DFT results

Ru [P63/mmc, hexagonal], isolated [0001] nanowire with a diameter of 1.22 nm, made, 37 atoms per period
functional: DFT (r2SCAN)
remark: not checked against measurements; magnetic here, unlike the bulk, perhaps spuriously
excess energy with respect to bulk at 0 K: 0.957 eV per atom
excess energy per unit nominal surface area at 0 K: 3.46 J m-2

NbAs [I41md, tetragonal], isolated [100] nanowire with a diameter of 1.25 nm, made, 24 atoms/cell, cell formula Nb12As12
functional: RPBE on rescaled r2SCAN geometries
remark: not checked against measurements; partly reconstructed from the ideal cut
excess energy with respect to bulk at 0 K: 0.478 eV per atom
excess energy per unit nominal surface area at 0 K: 1.33 J m-2

CuAl2 [I4/mcm], free-standing 0.99 nm thick (110) film, 9 atomic layers, both faces Al-terminated and cut 1.35 Å above the next Al layer
functional: PBEsol on rescaled r2SCAN geometries
remark: not checked against measurements
E − E_bulk per atom (0 K, μ of excess atoms set to that of metallic Al): 0.216 eV per atom
0 K surface excess energy per nominal area with a metallic Al reservoir for off-stoichiometric atoms: 1.19 J m-2

W [Im-3m, cubic], isolated [100] nanowire with a diameter of 1.01 nm, made, 16 atoms per period
functional: DFT (r2SCAN)
remark: not checked against measurements
excess energy with respect to bulk at 0 K: 1.488 eV per atom
excess energy per unit nominal surface area at 0 K: 3.78 J m-2

RhAl [Pm-3m, cubic], isolated 0.42 nm thick (110) slab, 2 monolayers
functional: PBEsol on rescaled r2SCAN geometries
remark: not checked against measurements
excess energy with respect to bulk at 0 K: 0.874 eV per atom
excess energy per unit nominal surface area at 0 K: 2.24 J m-2

Ir [Fm-3m, cubic], isolated [100] nanowire with a diameter of 0.43 nm, made, 4 atoms per period
functional: PBEsol on rescaled r2SCAN geometries
remark: not checked against measurements
excess energy with respect to bulk at 0 K: 3.130 eV per atom
excess energy per unit nominal surface area at 0 K: 3.85 J m-2

TiSi2 [Cmcm], free-standing 0.9 nm thick (010) film, 6 atomic layers, both faces Si-terminated and cut 1.99 Å above the next Ti layer
functional: DFT (r2SCAN)
remark: not checked against measurements
excess energy with respect to bulk at 0 K with diamond-cubic silicon as the reference for surplus atoms: 0.392 eV per atom
excess energy per unit nominal surface area at 0 K with diamond-structure silicon as the reference for surplus atoms: 2.00 J m-2

CoSi [P213, cubic], isolated [110] nanowire with a diameter of 0.55 nm, made, 14 atoms/cell, cell formula Co7Si7
functional: PBEsol on rescaled r2SCAN geometries
remark: not checked against measurements; partly reconstructed from the ideal cut
excess energy with respect to bulk at 0 K: 1.387 eV per atom
excess energy per unit nominal surface area at 0 K: 2.90 J m-2

TiSi [Pnma, orthorhombic], isolated 0.65 nm thick (100) slab, 8 atomic planes, both surfaces ending in Ti 0.86 Å above the adjacent Si plane as cut
functional: RPBE on rescaled r2SCAN geometries
remark: not checked against measurements
excess energy with respect to bulk at 0 K: 0.605 eV per atom
excess energy per unit nominal surface area at 0 K: 2.09 J m-2

Ru2Si [Pnma, orthorhombic], isolated 0.62 nm thick (001) slab, 10 atomic planes, both surfaces ending in Si 0.24 Å above the adjacent Ru plane as cut
functional: RPBE on rescaled r2SCAN geometries
remark: not checked against measurements
excess energy with respect to bulk at 0 K with diamond-cubic silicon as the reference for surplus atoms: 0.431 eV per atom
excess energy per unit nominal surface area at 0 K with diamond-structure silicon as the reference for surplus atoms: 1.60 J m-2

Co [Fm-3m, cubic], isolated 1.21 nm thick (100) slab, 7 monolayers
functional: DFT (PBEsol)
remark: not checked against measurements
excess energy with respect to bulk at 0 K: 0.314 eV per atom
excess energy per unit nominal surface area at 0 K: 2.94 J m-2

MoP [P-6m2], free-standing 0.56 nm thick (10-10) film, 4 atomic layers, unlike faces with the top one P-terminated
functional: RPBE on rescaled r2SCAN geometries
remark: not checked against measurements
excess energy with respect to bulk at 0 K: 0.615 eV per atom
excess energy per unit nominal surface area at 0 K: 1.89 J m-2

TaAs [I41md, tetragonal], isolated 1.72 nm thick (100) slab, 10 monolayers
functional: RPBE on rescaled r2SCAN geometries
remark: not checked against measurements
excess energy with respect to bulk at 0 K: 0.261 eV per atom
excess energy per unit nominal surface area at 0 K: 2.03 J m-2

Al [Fm-3m, cubic], isolated [110] nanowire with a diameter of 1.98 nm, made, 55 atoms per period
functional: PBEsol on rescaled r2SCAN geometries
remark: not checked against measurements
excess energy with respect to bulk at 0 K: 0.223 eV per atom
excess energy per unit nominal surface area at 0 K: 1.10 J m-2

Cu [Fm-3m], free-standing 3.92 nm thick (111) film, 19 atomic layers
functional: RPBE on rescaled r2SCAN geometries
remark: not checked against measurements
excess energy with respect to bulk at 0 K: 0.042 eV per atom
excess energy per unit nominal surface area at 0 K: 1.09 J m-2

PtSi [Pnma, orthorhombic], isolated [100] nanowire with a diameter of 0.45 nm, made, 6 atoms/cell, cell formula Pt3Si3
functional: RPBE on rescaled r2SCAN geometries
remark: not checked against measurements; partly reconstructed from the ideal cut
excess energy with respect to bulk at 0 K: 1.122 eV per atom
excess energy per unit nominal surface area at 0 K: 1.32 J m-2

Ta [Im-3m, cubic], isolated 2.98 nm thick (100) slab, 18 monolayers
functional: RPBE on rescaled r2SCAN geometries
remark: not checked against measurements
excess energy with respect to bulk at 0 K: 0.179 eV per atom
excess energy per unit nominal surface area at 0 K: 2.32 J m-2

TiN [Fm-3m, cubic], isolated 1.91 nm thick (100) slab, 9 monolayers
functional: RPBE on rescaled r2SCAN geometries
remark: not checked against measurements
excess energy with respect to bulk at 0 K: 0.064 eV per atom
excess energy per unit nominal surface area at 0 K: 1.01 J m-2

MoSi2 [I4/mmm, tetragonal], isolated 1.13 nm thick (110) slab, 5 monolayers
functional: PBEsol on rescaled r2SCAN geometries
remark: not checked against measurements
excess energy with respect to bulk at 0 K: 0.358 eV per atom
excess energy per unit nominal surface area at 0 K: 2.44 J m-2

WC [P-6m2, hexagonal], isolated 1.17 nm thick (11-20) slab, 8 monolayers
functional: RPBE on rescaled r2SCAN geometries
remark: not checked against measurements
excess energy with respect to bulk at 0 K: 0.398 eV per atom
excess energy per unit nominal surface area at 0 K: 3.51 J m-2

Ag [Fm-3m, cubic], isolated [110] nanowire with a diameter of 0.48 nm, made, 3 atoms per period
functional: DFT (r2SCAN)
remark: not checked against measurements
excess energy with respect to bulk at 0 K: 1.098 eV per atom
excess energy per unit nominal surface area at 0 K: 1.21 J m-2

Al3Sc [Pm-3m], free-standing 4.95 nm thick (111) film, 21 atomic layers
functional: RPBE on rescaled r2SCAN geometries
remark: not checked against measurements
excess energy with respect to bulk at 0 K: 0.048 eV per atom
excess energy per unit nominal surface area at 0 K: 1.09 J m-2

Au [Fm-3m, cubic], isolated 4.05 nm thick (111) slab, 17 monolayers
functional: RPBE on rescaled r2SCAN geometries
remark: not checked against measurements
excess energy with respect to bulk at 0 K: 0.029 eV per atom
excess energy per unit nominal surface area at 0 K: 0.51 J m-2

IrSi [Pnma], free-standing 0.42 nm thick (101) film, 6 atomic layers, both faces Ir-terminated and cut 0.21 Å above the next Si layer
functional: RPBE on rescaled r2SCAN geometries
remark: not checked against measurements; partly reconstructed from the ideal cut
excess energy with respect to bulk at 0 K: 0.707 eV per atom
excess energy per unit nominal surface area at 0 K: 1.63 J m-2

Al3Ti [I4/mmm], free-standing 1.07 nm thick (001) film, D022 structure, 5 atomic layers, both faces Al-terminated
functional: PBEsol on rescaled r2SCAN geometries
remark: not checked against measurements
E − E_bulk per atom (0 K, μ of excess atoms set to that of metallic Al): 0.253 eV per atom
0 K surface excess energy per nominal area with a metallic Al reservoir for off-stoichiometric atoms: 1.39 J m-2

RuAl [Pm-3m, cubic], isolated 1.9 nm thick (110) slab, 9 monolayers
functional: RPBE on rescaled r2SCAN geometries
remark: not checked against measurements
excess energy with respect to bulk at 0 K: 0.186 eV per atom
excess energy per unit nominal surface area at 0 K: 2.08 J m-2

Nb [Im-3m, cubic], isolated [100] nanowire with a diameter of 0.65 nm, made, 6 atoms per period
functional: RPBE on rescaled r2SCAN geometries
remark: not checked against measurements
excess energy with respect to bulk at 0 K: 1.413 eV per atom
excess energy per unit nominal surface area at 0 K: 1.98 J m-2

NiAl [Pm-3m, cubic], isolated 4.05 nm thick (110) slab, 20 monolayers
functional: DFT (r2SCAN)
remark: not checked against measurements
excess energy with respect to bulk at 0 K: 0.064 eV per atom
excess energy per unit nominal surface area at 0 K: 1.78 J m-2

NiSi [Pnma, orthorhombic], isolated 1.28 nm thick (100) slab, 20 atomic planes, both surfaces ending in Si 0.87 Å above the adjacent Ni plane as cut
functional: DFT (r2SCAN)
remark: not checked against measurements
excess energy with respect to bulk at 0 K: 0.272 eV per atom
excess energy per unit nominal surface area at 0 K: 2.34 J m-2

TaP [I41md], free-standing 1.71 nm thick (001) film, 12 atomic layers, unlike faces with the top one Ta-terminated
functional: DFT (r2SCAN)
remark: not checked against measurements; magnetic here, unlike the bulk, perhaps spuriously
excess energy with respect to bulk at 0 K: 0.298 eV per atom
excess energy per unit nominal surface area at 0 K: 2.59 J m-2

IrAl [Pm-3m, cubic], isolated 0.45 nm thick (100) slab, 3-layer slab, Al-terminated on both sides
functional: PBEsol on rescaled r2SCAN geometries
remark: not checked against measurements
E − E_bulk per atom (0 K, μ of excess atoms set to that of metallic Al): 0.591 eV per atom
0 K surface excess energy per nominal area with a metallic Al reservoir for off-stoichiometric atoms: 1.59 J m-2

WSi2 [I4/mmm], free-standing 1.26 nm diameter [110] nanowire, 42 atoms per repeat, as W14Si28
functional: DFT (r2SCAN)
remark: not checked against measurements; magnetic here, unlike the bulk, perhaps spuriously
excess energy with respect to bulk at 0 K: 0.682 eV per atom
excess energy per unit nominal surface area at 0 K: 2.56 J m-2